First-principles data

When V2N (P-31m) is measured, the formation enthalpy is -264.5 kJ/mol (298 K). When V2N (space group I4_1/amd, no. 141) is calculated with optB88-vdW (remark: doubtful: it includes the strain energy of another functional's geometry), the formation energy is -1.0 eV/atom.

We ran r2SCAN on Pd2AuCuSn4 (space group P-31m) and found that its formation energy is -0.3 eV/atom.

We ran LDA on ordered Hf1.5Ti0.5Pt3 (space group Amm2, no. 38) (remark: doubtful: it includes the strain energy of another functional's geometry) and found that its formation energy is -1.0 eV/atom.

We ran LDA on WRh (space group Amm2, no. 38) (remark: doubtful: it includes the strain energy of another functional's geometry) and found that its formation energy is -0.1 eV/atom.

When Sc2InGa2N5 (space group P-1, no. 2) (P-1 site ordering, fraction of unlike pairs = 56%) is calculated with PBEsol, the formation energy is -0.8 eV/atom.

We ran SevenNet-l3i5 (machine-learned potential) on BaSr3Zr4O12 (space group P-42m) and found that its formation energy is -3.2 eV/atom.

When Mn3Ga4 (space group Immm, no. 71) is calculated with PBEsol, the formation energy is 0.0 eV/atom.

When Cs2PdH6 (space group Fm-3m, no. 225) is calculated with PET-MAD-S 1.6 (machine-learned potential), the formation energy is -0.2 eV/atom.

We ran TPSS on Mg4Sn3GeP8 (space group P1, no. 1) (remark: doubtful: it includes the strain energy of another functional's geometry) and found that its formation energy is -0.4 eV/atom.

We ran PET-OMAD-S (machine-learned potential) on InGeBi (space group Cm, no. 8) and found that its formation energy is 0.1 eV/atom.

We ran MS0 on Sc8AsP3S4 (space group R-3m, no. 166) (remark: doubtful: it includes the strain energy of another functional's geometry) and found that its formation energy is -1.8 eV/atom.

When Cr2Ru3Sn (space group P4/mmm) is calculated with WC (remark: doubtful), the formation energy is 0.1 eV/atom.